Simulation summary

Fe on Ba's site in rhombohedral BaTiO3 [R3m] (with the pure elements as reservoirs) was studied in hybrid DFT (HSE06) (remark: a hybrid suits this metal reservoir poorly; not checked against measurements), where its formation energy with the Fermi level at midgap equals 4.51 eV, its equilibrium charge state for a mid-gap Fermi level equals 1 e, its defect formation energy of the +2 charge state for EF at the valence band edge equals 1.25 eV, its defect formation energy of the +1 charge state for EF at the valence band edge equals 2.37 eV, its defect formation energy of the 0 charge state for EF at the valence band edge equals 4.58 eV and its defect formation energy of the -2 charge state for EF at the valence band edge equals 11.74 eV.

Within optB86b-vdW on r2SCAN geometries, Mn on C's site in TiC [Fm-3m] (remark: not checked against measurements) is found to have a defect formation energy of dissolved Mn, carbon chemical potential from diamond, Mn from its bulk of 5.20 eV.

Within a collision-limit estimate on r2SCAN-D4//PBE0-D3(BJ), the gas-phase reaction BiH2(OMe) → BiH2 + OMe (remark: not checked against measurements) is found to have a log10 of the upper-bound first-order rate constant (s⁻¹) in the high-pressure limit at 200 °C of -5.4, a log10 of the upper-bound first-order rate constant (s⁻¹) in the high-pressure limit at 300 °C of -1.3 and a log10 of the upper-bound first-order rate constant (s⁻¹) in the high-pressure limit at 400 °C of 1.5.

Within DFT (PBEsol), B_i in quartz-type GeO2 (in the lowest form on its migration path) (remark: not checked against measurements) is found to have a min eig(Pij), elastic dipole tensor, q = +1, EF − E_VBM = 0 (positive for expansion) of -1.9 eV, a P2 (principal elastic dipole components ordered P1 ≤ P2 ≤ P3, positive = expansive), q = +1, EF = E_VBM of 1.3 eV and an elastic dipole tensor, max. principal value (q = +1, EF at VBM, > 0 for expansion) of 8.1 eV.

Within scalar-relativistic PBE0, an isolated pair of neutral S and Rh atoms (lowest electronic state found, relative to the separate atoms) (remark: not checked against measurements) is found to have an interaction energy ΔE_int at 2 Å of -3.597 eV.

Within r2SCAN+rVV10, Ti(OiPr)4 adsorbed on Ru(0001), with a full layer of H in fcc hollows (coverage 0.63 per nm², intact) (remark: not checked against measurements) is found to have an adsorption energy (negative if bound) of -1.21 eV.

Within RPBE//r2SCAN+rVV10, an inhibitor layer of hexanethiol (bound by HexSH → C6H13* + S* + ½ H2) on clean molybdenum (110) surface (1.54 nm² cell) (remark: r2SCAN+rVV10 missed its lab check on layers' densities and losses; the first product reacted further; this form may be reached only by further steps) is found to have a reaction energy per added molecule from 0 to 0.7 per nm² of -2.79 eV, a reaction energy per added molecule from 0.7 to 1.3 per nm² of -2.77 eV, a reaction energy per added molecule from 1.3 to 2 per nm² of -2.38 eV, a reaction energy per added molecule from 2 to 2.6 per nm² of -1.77 eV and a reaction energy per added molecule from 2.6 to 3.3 per nm² of -1.90 eV.

Se_Si–Se_Si in c-Si (net spin 0 μB at charge +2 and 1 μB at charge +1) was studied in DFT (r2SCAN) (remark: such values missed their lab check), where its relaxation energy in charge state +2, from the equilibrium geometry of charge state +1 equals 0.02 eV, its HR factor, q = +2, starting at the q = +1 geometry equals 0.95, its effective phonon energy at charge +2, +2/+1 configuration coordinate equals 23 meV, its relaxation energy in charge state +1, from the equilibrium geometry of charge state +2 equals 0.02 eV, its HR factor, q = +1, starting at the q = +2 geometry equals 0.93 and its effective phonon energy at charge +1, +2/+1 configuration coordinate equals 23 meV.

The reaction O-H* + RuO4 → O* and (RuO4·H)* on model Ru native oxide: disordered RuO2 overlayer on Ru(0001), 3.8 OH per nm² (1.57 nm² cell, gas at 10 Pa) was studied in transition-state theory on r2SCAN+rVV10 (remark: this method missed its lab check on sticking probabilities; a structure isn't fully relaxed; includes a rearrangement of the surface; its electronic state is in doubt; one patch of a glass that a learned potential made; other bonds change too; the product can fall back, so it assumes a further step that takes 1 s; with estimated vibrations), where its log10 of the site-normalized net reaction rate in s⁻¹ at 150 °C, with competing channels neglected equals -10.7, its log10 of the site-normalized net reaction rate in s⁻¹ at 250 °C, with competing channels neglected equals -8.7, its log10 of the site-normalized net reaction rate in s⁻¹ at 350 °C, with competing channels neglected equals -7.5 and its log10 of the site-normalized net reaction rate in s⁻¹ at 450 °C, with competing channels neglected equals -6.5.

CH3CH2CH2CH adsorbed on CoSi(100) exposing both Co and Si atoms was studied in rev-vdW-DF2, where its minimum bond length from adsorbed-species carbon to surface silicon equals 1.86 Å, its minimum bond length from adsorbed-species carbon to surface cobalt equals 2.02 Å, its minimum bond length from adsorbed-species hydrogen to surface cobalt equals 1.68 Å, its longest C–C bond in the adsorbed species equals 1.53 Å and its d(C–H) in the adsorbate equals 1.21 Å.

an isolated pair of neutral C and Nb atoms (lowest electronic state found, relative to the separate atoms) was studied in scalar-relativistic LDA (remark: not checked against measurements), where its interaction energy ΔE_int at 0.9 Å equals 57.18 eV, its interaction energy ΔE_int at 1 Å equals 30.45 eV, its interaction energy ΔE_int at 1.1 Å equals 14.24 eV, its interaction energy ΔE_int at 1.2 Å equals 4.696 eV, its interaction energy ΔE_int at 1.3 Å equals -0.927 eV and its interaction energy ΔE_int at 1.4 Å equals -4.173 eV.

gaseous PdOF (name: fluorooxopalladium) was studied in r2SCAN-D4//ωB97X-D3(BJ) (remark: not checked against measurements), where its IP_vert equals 10.94 eV, its adiabatic ionization energy (AIE) equals 10.88 eV, its EA_v equals 2.86 eV, its EA (adiabatic) equals 2.92 eV and its anion vertical detachment energy equals 3.01 eV.

the reaction Ti(N(CH3)2)* → Ti(CH3NCH2)* + H* on N/Ti-terminated TiN(100) was studied in rev-vdW-DF2 (remark: the barrier may be too low, as DFT didn't follow the whole path), where its length of the breaking C-H bond in the transition state equals 1.53 Å, its transition-state imaginary-mode wavenumber with immobile slab atoms, sign dropped equals 1064 cm⁻¹, its q_Bader(ads) at the TS equals 0.10 e and its ΔZPE‡ (forward) equals -0.14 eV.

Within r2SCAN+rVV10, boron-doped wurtzite GaN (16.7% of cation sites) ((0001) film at -3% biaxial strain, one quasi-random Ga40B8N48 cell, single domain) (remark: not checked against measurements) is found to have an elastic constant C11 of 471 GPa, an elastic constant C12 of 195 GPa, an elastic constant C13 of 116 GPa, an elastic constant C33 of 466 GPa and an elastic constant C44 of 104 GPa.

The reaction O-H* + HfCl4 → O-HfCl3* + HCl at a full inhibitor layer of butylamine (bound by BuNH2 + OH* → C4H10N* + H2O; 4.2 per nm²) on a-HfO2 (6.7 OH/nm²) (1.19 nm² cell) was studied in optB88-vdW//r2SCAN+rVV10 (remark: not checked against measurements; one patch of a glass that a learned potential made), where its ΔE_rxn (separated reactants → separated products) equals -0.37 eV.

EtOH adsorbed on bare NiAl(110) (coverage 1.08 per nm², intact) was studied in rev-vdW-DF2, where its min. d(O–Al), adsorbate O to surface Al equals 2.01 Å.

Within rev-vdW-DF2, the reaction Co(PF3)2* → Co(PF3)* + PF3* on Co(0001) (remark: the saddle is mainly another motion than the bond's breaking; further bonds break past the saddle) is found to have a length of the breaking Co-P bond in the transition state of 2.86 Å, a transition-state imaginary-mode wavenumber with immobile slab atoms, sign dropped of 113 cm⁻¹, a q_Bader(ads) at the TS of -0.19 e and a ΔZPE‡ (forward) of -0.03 eV.

Within PBE0-D3(BJ)/SMD//B3LYP-D4, the aqueous cleavage of the Ge-Si bond of GeH(GeH3)2-SiH3 (a cluster model of SiGe) by water (3 further explicit waters, in pure water, direct path with no adduct) (remark: this method missed its lab check; ωB97M-V's barriers for Ge and SiGe are far above those from measured etch rates) is found to have a ΔG‡(25 °C, largest rise from reactants or any earlier minimum) of 203.6 kJ mol⁻¹ and a per-bond log10 TST rate (rate in s⁻¹) in water alone at T = 25 °C of -22.9.

The removal of one surface atom as CuCl2(g) on initially unpassivated copper (110) surface with chlorine adsorbed to an areal density of 8.4 atoms/nm² (0.72 nm² cell) was studied in rev-vdW-DF2//r2SCAN+rVV10 (remark: not checked against measurements; an upper bound), where its removal energy at the easiest site found, with any ligands taken from the surface equals 3.07 eV.

Within transition-state theory on r2SCAN+rVV10, one triplet O2 molecule in P-doped amorphous SiO2 (PSG) with eight Si atoms for every P atom (simulation cell Si32P4O74) (at one cell's bottleneck, in a ring of 6 Si, 1 P and 7 O atoms, centred 1.99 Å from the nearest atom of the undisturbed glass, closest contact O to O 2.48 Å) (remark: not checked against measurements; the glass is a bond-switching model; the search can miss sites where the gas takes an electron or reacts; uncertain by an order of magnitude or more; a real film may be far more permeable) is found to have a log10 of that cell's dilute-gas permeability in mol/(m s Pa) at 25 °C of -29.0, a log10 of that cell's dilute-gas permeability in mol/(m s Pa) at 200 °C of -23.8, a log10 of that cell's dilute-gas permeability in mol/(m s Pa) at 400 °C of -21.1 and a log10 of that cell's dilute-gas permeability in mol/(m s Pa) at 900 °C of -18.3.

the gas-phase dissociation SnMe2I⁺ → SnMe2⁺ + I was studied in ωB97M-V//ωB97X-D3(BJ) (remark: not checked against measurements), where its D(0 K) equals 2.60 eV.

Ru_Si in WSi2 [No. 139] (rich limits set by the pure elements or spontaneous vacancies, ignoring other compounds) was studied in RPBE on r2SCAN geometries (remark: not checked against measurements; may not be converged with the cell's size), where its solution energy of Ru under W-rich conditions, relative to bulk Ru equals 2.37 eV and its solution energy of Ru under Si-rich conditions, relative to bulk Ru equals 2.82 eV.

Within rev-vdW-DF2, solid Ti(C8H11)Br3 (C8H11 has SMILES Cc1cc[c-](C)c1C) (molecular crystal, space group P-1, 2 formula units per primitive cell) is found to have a calculated density of 2.258 g cm⁻³ and a lowest optical phonon frequency at Γ of 28 cm⁻¹.

the aqueous cleavage of the Si-C bond of Si(OH)3-CH2SiH3 (a cluster model of SiC or SiCO) by NH2O⁻ (3 further explicit waters, etchant at 1 mol/L, associative path) was studied in PBE0-D3(BJ)/SMD//B3LYP-D4 (remark: this method missed its lab check; B3LYP-D4 and ωB97M-V disagree, so the saddle may be misplaced), where its ΔG‡(25 °C, largest rise from reactants or any earlier minimum) equals 133.2 kJ mol⁻¹ and its log10 of the per-bond transition state theory rate in s⁻¹ at 25 °C in 1 M etchant equals -10.5.

Within r2SCAN-D4/SMD//B3LYP-D4 with no outer waters and a literature proton hydration energy, the aqueous equilibrium [SrCl(H2O)7]⁺ ⇌ [SrCl(OH)(H2O)5] + H2O + H⁺ (remark: the same calculation in ωB97M-V/SMD missed its lab check; the method's mean absolute error on like measurements is 4.0 log units) is found to have a pKa (25 °C) of 16.2.

Within harmonic transition-state theory on rev-vdW-DF2, the reaction AlH2(EtCp)* → AlH2* + (EtCp)* on Al/Ir-terminated IrAl(110) (remark: this method missed its lab check on barriers; the path may rise further; only an estimate, as no saddle converged) is found to have a log10 of the reactive uptake coefficient per gas-surface collision at T = 300 °C of 0.0.

Within B2GP-PLYP-D3(BJ)//ωB97X-D3(BJ), H atom elimination from ReH4 upon gas-phase electron capture to leave the ReH3⁻ anion (remark: not checked against measurements) is found to have a minimum energy thermochemically required for the reaction at 0 K of 1.45 eV.

Within ωB97M-V//ωB97X-D3(BJ), AlCl3 + HN(CH3)2 → Al(N(CH3)2)Cl2 + HCl (protonolysis, gas phase) is found to have a 298 K reaction enthalpy of 50.3 kJ mol⁻¹, a molar Gibbs energy change on reaction at 100 °C and a pressure of 1 bar of 57.7 kJ mol⁻¹, a molar Gibbs energy change on reaction at 200 °C and a pressure of 1 bar of 59.8 kJ mol⁻¹, a molar Gibbs energy change on reaction at 300 °C and a pressure of 1 bar of 61.8 kJ mol⁻¹ and a molar Gibbs energy change on reaction at 400 °C and a pressure of 1 bar of 63.6 kJ mol⁻¹.

gaseous AlF3(py) (name: trifluoro(pyridine)aluminium) was studied in B2GP-PLYP-D3(BJ)//ωB97X-D3(BJ) (remark: not checked against measurements), where its IP_vert equals 11.09 eV, its adiabatic ionization energy (AIE) equals 10.68 eV, its EA_v equals 0.55 eV, its EA (adiabatic) equals 1.02 eV and its anion vertical detachment energy equals 1.33 eV.

Within HSE06-D3(BJ)//r2SCAN+rVV10, the reaction O-H* + Hf(NMe2)4 → O-Hf(NMe2)3* + HNMe2 (Hf(NMe2)4 = tetrakis(dimethylamido)hafnium) on hydroxylated ZrO2(-111) in the monoclinic phase, with 4.5 bridging OH/nm² (1.33 nm² cell) (remark: not checked against measurements) is found to have a ΔE_rxn (separated reactants → separated products) of -3.54 eV.

Within PBEsol + defect scattering theory, off-center N on Ni's site in Ni5Al3 [Cmmm] (the 4h Ni site, with the a axis shorter than b) (remark: not checked against measurements) is found to have an average residual resistivity per at.% over crystal directions, dilute limit of 35.5 μΩ cm per at.%.

CN on S's site in free-standing monolayer 2H-MoS2 was studied in rev-vdW-DF2 (remark: such values missed their lab check), where its (+1/0) charge transition level above the VBM equals 0.62 eV, its donor ionization energy (+1/0) equals 1.11 eV, its charge-state transition energy E(+1/0) on the absolute vacuum scale equals -5.54 eV, its acceptor ionization energy (0/-1) equals 1.61 eV, its (0/-1) charge transition level below the CBM equals 0.12 eV and its charge-state transition energy E(0/-1) on the absolute vacuum scale equals -4.55 eV.